Simulation summary

monoclinic MoHfO5 [Pm, monoclinic]
functional: PET-OMat-S+D3(BJ) (machine-learned potential)
lowest zone-centre optic mode frequency (negative when imaginary): -205.7 cm^-1

hexagonal Fe4SeTe3 [P-6m2, hexagonal]
functional: PET-OMat-S (machine-learned potential)
lowest zone-centre optic mode frequency (negative when imaginary): 48.56 cm^-1

CdScGaC2 [P-4m2], on the lattice of MgScGaC2
functional: SevenNet-0 (machine-learned potential)
lowest zone-centre optic mode frequency (negative when imaginary): 94.48 cm^-1

ε-FeSi [P213], at 16 GPa
functional: DFT (PBEsol)
lowest zone-centre optic mode frequency (negative when imaginary): 225.6 cm^-1